Computed values

Ba2H2AtCl (P4mm) was studied in optB88-vdW (remark: doubtful: the cell and its end members may not have kept one structure), where its mixing energy relative to BaHAt and BaHCl in the P4/nmm structure equals 30.78 meV atom⁻¹.